- amorphous indium zinc oxide with an atomic In:Zn ratio of 2:1, O atom (bonded to 3 In and 1 Zn; 2.27 Å from the defect) at an O vacancy holding one H (charge -1; as H on metal; the missing O was bonded to 3 In and 1 Zn; nearest metals In at 1.9 Å, In at 2.1 Å, In at 2.6 Å, Zn at 2.7 Å and In at 2.9 Å): DFT-r2SCAN (remark: such values missed their lab check; a learned potential made the glass; it may ionize in a larger cell; metals trap two of the electrons, and in HSE06 such forms are almost never as stable as charge +1) C_Q(¹⁷O) -3.92 MHz, EFG tensor asymmetry 0.50
- amorphous phase of In-Ga-Zn-O with 1:4:1 cation stoichiometry, O atom (bonded to 1 In and 2 Ga; 3.31 Å from the defect) at an O vacancy holding one H (charge +1; as H on metal; the missing O was bonded to 1 In, 1 Ga and 2 Zn; nearest metals Zn at 1.9 Å, Zn at 1.9 Å, In at 2.2 Å, Ga at 2.5 Å and Ga at 3.6 Å): LAK on r2SCAN geometries (remark: such values missed their lab check; a learned potential made the glass) C_Q(¹⁷O) 4.59 MHz